DFT results

r2SCAN+rVV10 gives a Cl atom (bonded to Al, and to Hf of the surface) of intact adsorbed AlMeCl2 on amorphous HfO2 with 6.7 OH per nm² (coverage 0.84 per nm²) (remark: one small patch, and a learned potential made the glass; partly dissociated, with a bond stretched by over 18%) a Cl–Al bond length of 2.59 Å, an adsorbate–surface Cl–Hf bond length of 2.68 Å and a height relative to the topmost heavy atom of the surface before adsorption of -0.7 Å.